elemental silicon, substitutional Se paired with a Cl interstitial, charge 0, spin 1/2, about Cs symmetry, nucleus: Si with 1 Cl at 2.06 Å and 3 Si at 2.32 to 2.33 Å, 4.76 Å from the atom with the most spin | DD-PBE0 on HSE06 geometries (remark: probably depends on the cell's size; sensitive to the k-mesh; the isotropic part lacks core polarization) | ²⁹Si isotropic hyperfine coupling constant: -17.3 MHz | ²⁹Si dipolar hyperfine coupling T (A∥ = a_iso + 2T): -1.07 MHz
Sn at the Σ3(112)[1-10] symmetric tilt GB in fcc Ir, replacing Ir, 2.76 solute atoms per nm² | r2SCAN + Landauer transport (remark: this method missed its lab check on pure metals' clean boundaries; may not be converged) | change in specific resistance relative to the clean grain boundary: 0.161 fΩ m² | area-normalized resistance: 0.735 fΩ m² | mean reflection coefficient for electrons: 59.5 % | Landauer conductance per unit area: 0.8096 ×10¹⁵ S/m²